Calculated properties

With r²SCAN, we obtain for grossular (Ca₃Al₂Si₃O₁₂) (at T = 300 K) a median mean free path (MFP) of heat-conducting phonons of 70 nm, a median group speed of heat-conducting phonon modes of 5.2 km/s and a median lifetime of heat-carrying phonons of 14 ps.
Calculations on Cs₂Ce₂YS₆ [C2/m] with HSE yield a computed VBM–CBM gap of 1.45 eV.
With r²SCAN, we obtain for Mo₂CoB₂ [P4/mbm] a modulus of the cobalt nuclear quadrupole coupling e²Qq/h of 37.9 MHz, a highest Co NQR frequency of 7.71 MHz, an electric field gradient (EFG) V_zz at boron nuclei of -0.30 ×10²¹ V/m², a B quadrupolar asymmetry parameter η_Q of 0.07, a modulus of the boron nuclear quadrupole coupling e²Qq/h of 0.295 MHz and a highest B NQR frequency of 0.147 MHz.
With r²SCAN with spin–orbit coupling, we obtain for FeRh₄CuAl₂ [P4/mmm] an orbital moment of Fe for c-axis magnetisation of 0.059 Bohr magnetons, an orbital moment of Rh for c-axis magnetisation of 0.021 Bohr magnetons, an orbital moment of Fe for a-axis magnetisation of 0.048 Bohr magnetons and an orbital moment of Rh for a-axis magnetisation of 0.025 Bohr magnetons.
With r²SCAN, we obtain for Sc₆IrGe₂ [P6̄2m] a Curie transition temperature of 84 K, a T_ord (mean field) of 115 K and a Curie-Weiss temperature θ_CW of 114 K.
Calculations on Ag₂HgSiSeS₃ [Cm] with r²SCAN yield an rms vibrational amplitude of Si in the a direction at 298 K of 0.102 angstrom, a u_rms(Si) along b at 298 K of 0.103 angstrom, an rms thermal displacement of Si atoms parallel to c at 298 K of 0.108 angstrom, an rms vibrational amplitude of Se in the a direction at 298 K of 0.117 angstrom, a u_rms(Se) along b at 298 K of 0.192 angstrom and an rms thermal displacement of Se atoms parallel to c at 298 K of 0.137 angstrom.
With r²SCAN+rVV10 shifted to the HSE06 gap, we obtain for osmium oxide tetrafluoride [P2₁/c] a direct absorption edge (α = 10 μm⁻¹) of 3.18 eV.
Calculations on interstitial Zr in Ruddlesden-Popper Ba2ZrO4 [I4/mmm] (in the growth that favours it most) with r²SCAN with HSE06 band edges (remark: further charges may be stable) yield an energy of defect formation with the Fermi level at the gap centre of -0.48 eV.
Calculations on O_F in Ca₇NbSi₄O₁₇F [Pc] (Δμ at the growth limit of lowest defect ΔH_f) with r²SCAN with HSE06 band edges yield a formation energy E_f of the defect with charge +1 for a Fermi level at the top of the valence band of 0.20 eV, a formation energy E_f of the defect with charge 0 for a Fermi level at the top of the valence band of 1.25 eV and a formation energy E_f of the defect with charge -1 for a Fermi level at the top of the valence band of 2.95 eV.
Calculations on BaLaCr₂O₈ [C2] with r²SCAN yield a spin-wave exchange stiffness D of 353 meV Å² and an A_ex of 0.64 pJ/m.
With r²SCAN with HSE06 band edges, we obtain for Cd on Ag's site in Ag2PO3F [C2/c] (site 4a at 0 0 0, in the growth that favours it most) (remark: further charges may be stable) a formation energy E_f of the defect with charge +1 for a Fermi level at the top of the valence band of -0.73 eV.
Calculations on MnAu₆ [P4/mmm] with r²SCAN with spin–orbit coupling yield a magnetocrystalline anisotropy K of 0.12 MJ/m³ and a magnetic anisotropy ΔE of 0.094 meV per magnetic atom.
With HSE, we obtain for Ru_Si in melt-quenched amorphous N₀.₅₇₁₄Si₀.₄₂₈₆ (averaged over sites) (remark: this method failed its lab check in oxides; a learned potential made the glass) an effective correlation energy U for charge state 0 of 1.19 eV and an effective correlation energy U for charge state -1 of 0.93 eV.
Calculations on PrCo₄B₄ [P4₂/n] with r²SCAN yield a modulus of the boron nuclear quadrupole coupling e²Qq/h of 1.12 MHz and a highest B NQR frequency of 0.566 MHz.
Calculations on IrPt₄Zn₅ [P4/mmm] with r²SCAN yield an electric field gradient (EFG) V_zz at iridium nuclei of 11.7 ×10²¹ V/m², an Ir quadrupolar asymmetry parameter η_Q of 0.00, a modulus of the iridium nuclear quadrupole coupling e²Qq/h of 231 MHz and a highest Ir NQR frequency of 116 MHz.
With r²SCAN, we obtain for ScPd2AuZn2 [P-3m1] an electric field gradient (EFG) V_zz at gold nuclei of 14.8 ×10²¹ V/m², an Au quadrupolar asymmetry parameter η_Q of 0.00, a modulus of the gold nuclear quadrupole coupling e²Qq/h of 195 MHz and a highest Au NQR frequency of 97.6 MHz.
Calculations on Kᵢ in molybdenite (molybdenum disulfide) [P6₃/mmc] (Δμ at the growth limit of lowest defect ΔH_f) with r²SCAN+rVV10 with HSE06 band edges yield a formation energy E_f of the defect with charge +1 for a Fermi level at the top of the valence band of 1.75 eV and a formation energy E_f of the defect with charge 0 for a Fermi level at the top of the valence band of 3.13 eV.
With GW (G₀W₀@r²SCAN), we obtain for AgCuGa₂Te₂Se₂ [C2] a computed lowest direct bandgap of 1.29 eV, a computed E_g^SOC of 1.16 eV and a computed smallest same-k valence-to-conduction gap with SOC of 1.16 eV.
With HSE, we obtain for Ni_Si in zinc-blende GeSi (remark: further charges may be stable) an acceptor ionization energy (0/−1) of 0.46 eV and a (0/−1) level's depth below the conduction band minimum of 0.64 eV.
With r²SCAN, we obtain for neutral V_C in silicon carbide [P3m1] (Wyckoff 1a, (x, y, z) = (0, 0, 0.15), C-rich chemical potentials) a defect formation energy of 4.90 eV.
With r²SCAN, we obtain for CaMgPt₂Si₂ [P3̄m1] an electric field gradient (EFG) V_zz at platinum nuclei of 22.6 ×10²¹ V/m² and a Pt quadrupolar asymmetry parameter η_Q of 0.00.
With r²SCAN, we obtain for Y₂ScAu₂ [P4/mbm] a K/G of 3.94.
With r²SCAN, we obtain for TiMn [Fd3̄m] a density of states at the Fermi energy of 0.88 per eV per atom.
Calculations on Al_Hf in Sr₂Hf₃O₈ [C2/m] (Wyck. 4h, x/a = 0, y/b = 0.26, z/c = 0.5, allowed chemical potentials that minimize the defect's E_f) with r²SCAN with HSE06 band edges yield a formation energy E_f of the defect with charge 0 for a Fermi level at the top of the valence band of 1.93 eV and a formation energy E_f of the defect with charge -1 for a Fermi level at the top of the valence band of 3.25 eV.